Computed values

formula & space group & functional & remark & enthalpy of formation [eV/atom] \\
\hline
orthorhombic In$_3$Ga$_2$AsSb$_4$ & Imm2 & AM05 & doubtful: it includes the strain energy of another functional's geometry & -0.13 \\